Au2ScYSi2 (P3m1), P = 4 GPa | PBEsol | average DOS within approximately ±0.2 eV of the Fermi level: 0.351 states/eV per atom
SnCoF6 (I4/m), ferromagnetic | r2SCAN | magnetic moment: 0.4 μB/atom